Computed values

rev-vdW-DF2//r2SCAN+rVV10 gives the etch step (*Si)SiBr3 + HBr(g) → *SiH + SiBr4(g) (HBr breaking the last Si-Si back bond; once the site has reacted with 2 HBr) on Si(111) with a single hydrogen atom chemisorbed on each first-layer silicon atom (1.15 nm² surface cell) (remark: r2SCAN+rVV10 missed its lab check on barriers) an energy barrier from the adsorbed reactants to the transition state of 1.35 eV, a ΔE‡ measured from the separated reactants of 1.12 eV and an overall E$_{a}$ (max. rise from any state to a later one, incl. desorption) of 1.35 eV. HSE06 gives Ga on Si's site next to vanadium (V, which isn't a vacancy) on Si's site in 4H-SiC (space group P63mc) (in its lowest form at each charge) (remark: not checked against measurements) a P$_{min}$ (q = -1, E$_{F}$ at VBM), lowest principal value of the elastic dipole tensor P$_{ij}$ (P > 0 for expansion) of 9.9 eV, an intermediate principal component of the defect elastic dipole in charge state -1, Fermi energy at the valence-band maximum, positive for a defect that expands the host of 11.5 eV and a largest principal value of the elastic dipole tensor in charge state -1 with the Fermi level at the VBM (positive for lattice expansion) of 14.7 eV. r2SCAN + one-dimensional multiphonon theory with HSE06 coupling gives Bi on Zn's site in wurtzite ZnO (space group P63mc) (net spin 0 μB at charge +3 and 1 μB at charge +2) (remark: one charge would lose its carrier to a band; other routes probably dominate; such values missed their lab check badly, and real capture can be far faster) a σ$_{n}$(T = 300 K) for direct multiphonon capture of an electron at a defect of charge +3 of 7.7e-19 cm². HSE06 predicts that near-interface Ga_As in an Al$_{2}$O$_{3}$/GaAs(001) stack with an As-terminated GaAs surface (9.4 Å into the GaAs from interface 2, the lower As-terminated (001) face of GaAs against Al2O3, at a site bonded to 4 Ga) (remark: one site in one model; one charge is only metastable; not converged with the cell's size; this method missed its lab check) has a vertical trap level above E$_{V}$ of GaAs, charge state +1 → 0 of 0.20 eV, a relaxation energy after the vertical transition from charge +1 to 0 of 0.22 eV and a 1D configuration coordinate offset ΔQ, charge states +1/0 of 2.9 amu^½ Å. r2SCAN+rVV10 predicts that a neutral Sn atom on Ge's site in adsorbate-free Ge(001)-(2×1) strained biaxially by −3.0% in the surface plane (1.20 nm² surface cell) (remark: this method missed its lab check; includes a rearrangement of the surface) has a segregation energy from the ninth to the third atomic layer (under a dimer row), negative if favourable of -0.21 eV and an E(layer 4, under a dimer row) − E(layer 9) of 0.01 eV. transition-state theory on RPBE//r2SCAN+rVV10 gives the ligand transfer F* + Ga(CH3)3 → CH3* + GaF(CH3)2, which hands CH3 to a top Sn atom (originally bonded to 6 F) on SnF$_{4}$(001) slab (1.65 nm² surface cell) (remark: r2SCAN+rVV10 missed its lab check on barriers) a base-10 logarithm of the forward rate per unoccupied site in s⁻¹, from the gas at 1 Torr, 150 °C of -15.7, a base-10 logarithm of the forward rate per unoccupied site in s⁻¹, from the gas at 1 Torr, 250 °C of -12.9 and a base-10 logarithm of the forward rate per unoccupied site in s⁻¹, from the gas at 1 Torr, 350 °C of -10.9. HSE06 predicts that W at the Pb position in galena (PbS) (space group Fm$\bar{3}$m, No. 225) has a W–S nearest-neighbour bond length for charge +1 of 2.53 Å and a W off-site displacement, q = +1 of 0.03 Å. ωB97M-V/C-PCM//B3LYP-D4 predicts that the breaking of the Ge-Se bond in a cluster model of GeSe, GeH$_{2}$(OH)-SeGeH$_{3}$, on reaction with HBr in the aqueous phase (explicit solvation by 3 extra waters, 1 molar etchant in preassociated form, direct channel, not via an adduct) (remark: this method missed its lab check; the change with temperature is unreliable; the vibrations don't confirm a saddle) has a per-bond log10 TST rate (rate in s⁻¹) for 1 M preassociated etchant at T = 80 °C of -0.2. PBEsol ΔSCF on r2SCAN+rVV10 geometries predicts that a Nb atom (in Cl3Nb; bonded to 3 Cl, and to 4 Si and 3 Co of the surface) of reacted NbCl5 (split into Cl3Nb (on Co and Si) and 2 × Cl (on Si)) on bare CoSi2(111), ending in a Si-Co-Si trilayer (coverage 0.91 per nm²) (remark: not checked against measurements; other products may be lower; less sure for a transition metal in a compound) has an E$_{B}$(Nb 3d5/2) + Φ(adsorbate-free surface) − E$_{B}$(Nb 3d5/2 of Nb bonded to 5 Cl in gas-phase NbCl$_{5}$) of -5.28 eV. rev-vdW-DF2 gives an ordered monolayer of the thiol C10H5F17S (R-SH → RS* + ½ H2, R = 1H,1H,2H,2H-perfluorodecyl) on pristine (100) face of TiC (remark: this kind of calculation missed its lab check) a grafting density giving the lowest per-molecule energy (of 2.68, 3.06 and 3.57) of 2.68 molecules/nm². r2SCAN predicts that Hf on Al's site next to Zr on Al's site in wurtzite AlN (space group P63mc) (in its lowest form at each charge) (remark: its two charges lie on unlike sites or axes; not checked against measurements) has a (+/0) thermodynamic transition level above the valence band edge of 3.59 eV, a pressure coefficient of the energy separation from the VBM up to the (+1/0) level of -1 meV/GPa and a d(E$_{C}$ − E$_{T}$)/dp, +1/0 level of 43 meV/GPa. r2SCAN predicts that an O atom (bonded to 2 In and 2 Zn; 3.61 Å from the defect) at an O vacancy holding two H (charge +2; as one H on metal and a hydroxyl; the missing O was bonded to 3 In and 1 Zn; nearest metals Zn at 1.8 Å, In at 2.2 Å, In at 2.3 Å, In at 2.8 Å and In at 3.0 Å) in amorphous In-Zn oxide (In:Zn = 1:1) (remark: such values missed their lab check; a learned potential made the glass) has a ¹⁷O quadrupolar coupling constant C_Q of 1.78 MHz and a quadrupolar asymmetry parameter η$_{Q}$ of 0.77. rev-vdW-DF2 predicts that Si$_{3}$H$_{8}$* → SiH$_{3}$SiH$_{2}$SiH$_{2}$* + H* on CoSi(100) (Co/Si-terminated) with 2.6 nm⁻² of preadsorbed acetylacetonate (1.56 nm² cell, acac: acetylacetonate) (remark: this method missed its lab check on clean surfaces' barriers; an adsorbate has partly split; it may split as it lands) has an E$_{TS}$ − E$_{IS}$, with the adsorbed reactant as initial state of 0.58 eV. r2SCAN gives an ordered alloy with Sn on 1 of 16 Ge sites in Ge (space group Fd-3m) (neutral Ge15Sn cell of symmetry R3m, in tension along [111], other stresses relaxed) a volume change at 15% tensile strain of 12.0 %, a volume change at 17.5% tensile strain of 14.0 % and a volume change at 20% tensile strain of 16.0 %. HSE06 predicts that P at the Si position neighboring La at the Zr position in O$_{4}$SiZr (space group I4$_{1}$/amd, No. 141) (global-minimum configuration found for each charge state) (remark: its two charges lie on unlike sites or axes; not checked against measurements) has a (0/2-) thermodynamic transition level above the valence band edge of 5.86 eV, a pressure coefficient of the energy separation from the VBM up to the (0/-2) level of 23 meV/GPa and a d(E$_{C}$ − E$_{T}$)/dp, 0/-2 level of 5 meV/GPa. PBEsol on r2SCAN geometries gives V in solid solution in Al$_{3}$Ru$_{2}$ (space group I4/mmm, No. 139) (element-rich limits at μ$_{i}$ = μ$_{i}$(pure element) or where a vacancy formation energy reaches zero, other compounds neglected) (remark: the same calculation in r2SCAN missed its lab check; this route is in doubt) a Ru-rich equilibrium activation enthalpy of diffusion via V_Ru, with its most stable site as the zero of energy of 7.66 eV and a Q (V_Ru mechanism, equilibrium, Al-rich, from the most stable site) of 3.89 eV. r2SCAN predicts that Al$_{3}$Ni$_{2}$ (space group P$\bar{3}$m1, No. 164) (D513, tensile strain along [10$\bar{1}$0], remaining stresses relaxed) has a tensile stress (true) at 15% extension of 19.9 GPa, a tensile stress (true) at 17.5% extension of 20.5 GPa, a tensile stress (true) at 20% extension of 20.4 GPa and a tensile stress (true) at 22.5% extension of 19.8 GPa. binary-encounter-Bethe (BEB) theory on Hartree-Fock orbitals with an ωB97M-V threshold predicts that gaseous SiH3(NH2) (name: aminosilane) (remark: this method missed its lab check) has a peak electron-impact total ionization cross section (TICS) of 6.85 Å². r2SCAN+rVV10 gives Rh at the Hf position in 1T-HfS$_{2}$ (remark: this charge state isn't settled) a Rh–S nearest-neighbour bond length for charge 0 of 2.40 Å and a Rh off-site displacement, q = 0 of 0.03 Å. r2SCAN gives (V_O + N) near the interface of amorphous Al$_{2}$O$_{3}$ with overlying orthorhombic Hf$_{0.5}$Zr$_{0.5}$O$_{2}$(100) (within non-crystalline Al$_{2}$O$_{3}$, 0.7 Å from interface no. 1) (remark: one site in one model; the defect moves or rebonds away from this site; includes a wider rearrangement of the stack; not checked against measurements) a dissociation energy for release of a free N atom, defect charge q = +1 in both initial and final states of 3.95 eV. binary-encounter-Bethe (BEB) theory on G0W0 levels//ωB97X-D3(BJ) predicts that gaseous AlMe(AsH3) (name: (arsine)(methyl)aluminium) (remark: not checked against measurements) has an electron-impact TICS at 50 eV of 13.2 Å², an electron-impact TICS at 70 eV of 13.0 Å², an electron-impact TICS at 100 eV of 11.9 Å², an electron-impact TICS at 200 eV of 8.63 Å², an electron-impact TICS at 500 eV of 4.73 Å² and an electron-impact TICS at 1000 eV of 2.79 Å². r2SCAN gives Pt at the Nb position in N$_{3}$Nb$_{4}$ (space group I4/mmm, No. 139) (most stable of the symmetry-inequivalent sites) a partial charge on platinum from Bader analysis of -0.74 e, an atomic magnetic moment of platinum of 0 μ_B, a defect relaxation volume of 4.4 Å^3, a shortest Pt-N interatomic distance of 2.53 Å and a shortest Pt-Nb interatomic distance of 2.60 Å. HSE06 on r2SCAN geometries gives AlSb (F-43m) at a substitutional Ge doping level of 5.4×10²⁰ cm⁻³ (Sb-site dopant fraction x = 3.12%) (without spin-orbit coupling, r2SCAN+rVV10 cell size and shape kept as before doping, periodically spaced neutral dopants) (remark: this method missed its lab check) a hole optical mass from rigid-band filling of the pure host to the same carrier concentration of 0.413 m0 and a rigid-band unscreened plasma energy of the pristine host at equal hole density of 1.34 eV. LAK on r2SCAN geometries predicts that a Zn atom (bonded to 4 O; 2.83 Å from the defect) at interstitial H (charge -1; as a hydroxyl; nearest metals Zn at 2.2 Å, Zn at 2.4 Å, Ga at 2.4 Å, Zn at 2.7 Å and Zn at 2.8 Å) in amorphous In-Ga-Zn oxide (In:Ga:Zn = 1:3:6) (remark: such values missed their lab check; a learned potential made the glass; metals trap two of the electrons, and in HSE06 such forms are almost never as stable as charge +1; includes a lasting rearrangement of the glass) has a ⁶⁷Zn quadrupolar coupling constant C_Q of 34.6 MHz.